Calculated properties

According to r2SCAN, the (100) facet of Ga₂BN₃ [Imm2, no. 44] (8.8 Å film) has a γ_surf of 1.5 J/m2.